Calculated properties

CaPt3B (P-6m2, No. 187) | MACE-MPA-0 (machine-learned potential) | softest optical mode frequency at q = 0 (negative if unstable): 74.86 1/cm